Ba<sub>3</sub>Si<sub>4</sub> [#71], in the unit cell of Ba<sub>3</sub>Ge<sub>4</sub>
functional: r2SCAN meta-GGA
mean distance to the closest neighbouring atom: 2.901 Å
average distance from the Si site to the atoms in its nearest-neighbour shell: 2.486 Å

Ti<sub>2</sub>HfInN<sub>4</sub> [#10], +6.75% shear deformation between [001] and [010]
functional: r2SCAN meta-GGA
mean distance to the closest neighbouring atom: 2.155 Å
shortest N–neighbor distance in the first coordination shell: 2.129 Å
distance from N to its farthest first-shell neighbor: 2.306 Å

HfC [#225], in the unit cell of TiC
functional: r2SCAN meta-GGA
mean distance to the closest neighbouring atom: 2.166 Å
average of the 6 shortest interatomic distances from the Hf site: 2.166 Å

CoPtFe<sub>3</sub>Mn [#25], in the unit cell of MnFe<sub>3</sub>PtPd
functional: DFT (PBEsol)
mean distance to the closest neighbouring atom: 2.499 Å
average of the 12 shortest interatomic distances from the Co site: 2.567 Å

InAl<sub>3</sub>Ga<sub>4</sub>As<sub>6</sub>Sb<sub>2</sub> [#8], uniaxially strained by +2.4% along [100], zero transverse strain
functional: HSE06 hybrid DFT
mean distance to the closest neighbouring atom: 2.524 Å
shortest Sb–neighbor distance in the first coordination shell: 2.603 Å
distance from Sb to its farthest first-shell neighbor: 2.740 Å

Ge<sub>3</sub>S<sub>2</sub>Te<sub>4</sub> [#156], in the unit cell of Hf<sub>3</sub>S<sub>2</sub>Te<sub>4</sub>
functional: r²SCAN+D3(BJ)
mean distance to the closest neighbouring atom: 2.701 Å
average distance from the Ge site to the atoms in its nearest-neighbour shell: 2.689 Å

Pb<sub>4</sub>SnSe<sub>5</sub> [#166], uniaxially strained by +2.4% along [1-100], zero transverse strain
functional: r2SCAN meta-GGA
mean distance to the closest neighbouring atom: 3.079 Å
shortest Sn–neighbor distance in the first coordination shell: 3.040 Å
distance from Sn to its farthest first-shell neighbor: 3.080 Å

epsilon-Fe, +2.4% shear deformation between [11-20] and [1-100]
functional: r2SCAN meta-GGA
mean distance to the closest neighbouring atom: 2.378 Å
shortest Fe–neighbor distance in the first coordination shell: 2.378 Å
distance from Fe to its farthest first-shell neighbor: 2.459 Å

Cd<sub>2</sub>TaTi<sub>3</sub>C<sub>2</sub> [#156], in the unit cell of Ti<sub>3</sub>TaIn<sub>2</sub>C<sub>2</sub>
functional: r2SCAN meta-GGA
mean distance to the closest neighbouring atom: 2.348 Å
average of the 12 shortest interatomic distances from the Cd site: 3.078 Å

Pb<sub>3</sub>Sn<sub>3</sub>C<sub>4</sub>Ge<sub>2</sub> [#25], uniaxially strained by -3% along [100], zero transverse strain
functional: r2SCAN meta-GGA
mean distance to the closest neighbouring atom: 2.330 Å
shortest Ge–neighbor distance in the first coordination shell: 2.542 Å
distance from Ge to its farthest first-shell neighbor: 2.673 Å

Ru<sub>2</sub>PdCu<sub>3</sub>Fe<sub>6</sub> [#123], in the unit cell of Fe<sub>6</sub>Cu<sub>3</sub>PdNi<sub>2</sub>
functional: DFT (PBEsol)
mean distance to the closest neighbouring atom: 2.512 Å
average of the 12 shortest interatomic distances from the Ru site: 2.531 Å

Al<sub>2</sub>HgNi<sub>3</sub> [#123], in the unit cell of Ni<sub>3</sub>ZnAl<sub>2</sub>
functional: r2SCAN meta-GGA
mean distance to the closest neighbouring atom: 2.424 Å
average of the 8 shortest interatomic distances from the Hg site: 2.652 Å

BeHgSiSe4 [I-4], on the lattice of BeHgGeSe4
functional: r2SCAN meta-GGA
mean distance to the closest neighbouring atom: 2.337 Å
average of the 4 shortest interatomic distances from the Si site: 2.300 Å

B7As3Sb4 [R3], -3.6% biaxial strain in the (0001) plane, other dimensions held
functional: HSE06 hybrid DFT
mean distance to the closest neighbouring atom: 2.077 Å
shortest Sb–neighbor distance in the first coordination shell: 2.165 Å
distance from Sb to its farthest first-shell neighbor: 2.234 Å

Rb4KNaLi2Te4 [I-42m], on the lattice of Rb4NaAgLi2Te4
functional: DFT (PBEsol)
mean distance to the closest neighbouring atom: 3.159 Å
average of the 4 shortest interatomic distances from the K site: 3.122 Å

Ba2AgLiTe2F2 [P-4m2], +6.75% shear strain between [001] and [100]
functional: r2SCAN meta-GGA
mean distance to the closest neighbouring atom: 2.715 Å
shortest Te–neighbor distance in the first coordination shell: 2.767 Å
distance from Te to its farthest first-shell neighbor: 2.924 Å

Ba<sub>3</sub>GeO [#221], in the unit cell of Ba<sub>3</sub>SnO
functional: r2SCAN meta-GGA
mean distance to the closest neighbouring atom: 2.959 Å
average of the 12 shortest interatomic distances from the Ge site: 3.864 Å

ZrCo<sub>2</sub>Si<sub>2</sub> [#139], uniaxially strained by -3% along [100], zero transverse strain
functional: r2SCAN meta-GGA
mean distance to the closest neighbouring atom: 2.325 Å
shortest Co–neighbor distance in the first coordination shell: 2.196 Å
distance from Co to its farthest first-shell neighbor: 2.218 Å

Al<sub>4</sub>Cu<sub>2</sub>AgIr [#156], uniaxially strained by +1.6% along [0001], zero transverse strain
functional: r2SCAN meta-GGA
mean distance to the closest neighbouring atom: 2.542 Å
shortest Cu–neighbor distance in the first coordination shell: 2.510 Å
distance from Cu to its farthest first-shell neighbor: 3.277 Å

Ir<sub>3</sub>MoTa<sub>4</sub> [#139], in the unit cell of Zr<sub>4</sub>MoIr<sub>3</sub>
functional: r2SCAN meta-GGA
mean distance to the closest neighbouring atom: 2.749 Å
average of the 8 shortest interatomic distances from the Ta site: 2.857 Å

Y<sub>6</sub>Te<sub>2</sub>S [#12], in the unit cell of In<sub>6</sub>Te<sub>2</sub>S
functional: r2SCAN meta-GGA
mean distance to the closest neighbouring atom: 2.908 Å
average of the 6 shortest interatomic distances from the Y site: 3.278 Å

Au<sub>2</sub>Ge [#225], in the unit cell of Au<sub>2</sub>Si
functional: r2SCAN meta-GGA
mean distance to the closest neighbouring atom: 2.591 Å
average of the 8 shortest interatomic distances from the Ge site: 2.591 Å

V<sub>3</sub>Sn<sub>3</sub>C<sub>4</sub>Ge<sub>2</sub> [#25], in the unit cell of Sn<sub>3</sub>Si<sub>3</sub>C<sub>4</sub>Ge<sub>2</sub>
functional: r2SCAN meta-GGA
mean distance to the closest neighbouring atom: 2.170 Å
average distance from the V site to the atoms in its nearest-neighbour shell: 1.935 Å

SbSO [I4/mmm], on the lattice of SbSeO
functional: r2SCAN meta-GGA
mean distance to the closest neighbouring atom: 2.232 Å
average distance from the S site to the atoms in its nearest-neighbour shell: 2.089 Å

Ru<sub>3</sub>Ti [#139], in the unit cell of TiAl<sub>3</sub>
functional: r2SCAN meta-GGA
mean distance to the closest neighbouring atom: 2.704 Å
average of the 12 shortest interatomic distances from the Ru site: 2.815 Å

AgRu<sub>4</sub>MoNb<sub>2</sub> [#123], (001)-plane biaxial strain: -3%, cell clamped out of plane
functional: r2SCAN meta-GGA
mean distance to the closest neighbouring atom: 2.642 Å
shortest Mo–neighbor distance in the first coordination shell: 2.624 Å
distance from Mo to its farthest first-shell neighbor: 2.624 Å

NiPdCo<sub>2</sub>Fe<sub>4</sub> [#99], uniaxially strained by +2% along [110], zero transverse strain
functional: DFT (PBEsol)
mean distance to the closest neighbouring atom: 2.454 Å
shortest Co–neighbor distance in the first coordination shell: 2.384 Å
distance from Co to its farthest first-shell neighbor: 2.927 Å

NiCo<sub>2</sub>Ru [#8], (010)-plane biaxial strain: +4.5%, cell clamped out of plane
functional: DFT (PBEsol)
mean distance to the closest neighbouring atom: 2.509 Å
shortest Co–neighbor distance in the first coordination shell: 2.509 Å
distance from Co to its farthest first-shell neighbor: 2.638 Å

IrRbSbO<sub>6</sub> [#149], +3.6% shear deformation between [11-20] and [0001]
functional: r2SCAN meta-GGA
mean distance to the closest neighbouring atom: 2.053 Å
shortest Sb–neighbor distance in the first coordination shell: 2.004 Å
distance from Sb to its farthest first-shell neighbor: 2.006 Å

Ni<sub>2</sub>Co<sub>2</sub>GeSi [#99], in the unit cell of Pt<sub>2</sub>Ni<sub>2</sub>GeSi
functional: DFT (PBEsol)
mean distance to the closest neighbouring atom: 2.340 Å
average of the 13 shortest interatomic distances from the Co site: 2.789 Å

Hg<sub>6</sub>S<sub>5</sub>Te [#5], in the unit cell of Cd<sub>6</sub>S<sub>5</sub>Te
functional: r2SCAN meta-GGA
mean distance to the closest neighbouring atom: 2.560 Å
average of the 4 shortest interatomic distances from the Hg site: 2.596 Å

MnFe<sub>2</sub> [#12], uniaxially strained by +3% along [010], zero transverse strain
functional: DFT (PBEsol)
mean distance to the closest neighbouring atom: 2.438 Å
shortest Mn–neighbor distance in the first coordination shell: 2.439 Å
distance from Mn to its farthest first-shell neighbor: 2.495 Å